First-principles data

a single water molecule incorporated molecularly or as two hydroxyl groups in amorphous indium gallium zinc oxide (In:Ga:Zn = 1:4:1) (at a site beside a void where it rests at charge 0 as two hydroxyls, with O bonded to Zn at 2.01 Å, Zn at 2.08 Å, In at 2.17 Å, and O bonded to Ga at 1.98 Å, Ga at 1.98 Å) was studied in HSE (remark: a learned potential made the glass; not checked against measurements, and a related check on crystals missed; one site in one model), where its reaction energy for dissociation of the molecule into two hydroxyls equals -0.12 eV. one added water molecule, intact or split into two hydroxyls, in amorphous In-Zn oxide (In:Zn = 1:3) (averaged over sites neighbouring voids) was studied in DD-PBE0 (remark: a learned potential made the glass; not checked against measurements, and a related check on crystals missed; the sites that gave a value needn't be typical), where its reaction energy for dissociation of the molecule into two hydroxyls equals -0.51 eV.